Calculated properties

an O vacancy near the interface of amorphous La2O3 on amorphous SiO2, 6.1 Å into the amorphous La2O3 from interface 1, at a site bonded to 4 La | HSE06 (remark: one site in one model; the glass itself may hold the carrier; includes a wider rearrangement of the stack; not converged with the cell's size; this method missed its lab check; includes rebonding) | vertical level above valence band of amorphous La2O3 (charge +1 to 0) 4.62 eV | relaxation energy after the vertical transition (charge +1 to 0) 0.68 eV | vertical level above valence band of amorphous La2O3 (charge 0 to +1) 3.10 eV | relaxation energy after the vertical transition (charge 0 to +1) 0.84 eV | mass-weighted displacement ΔQ between the charge states (+1/0) 18.8 amu^½ Å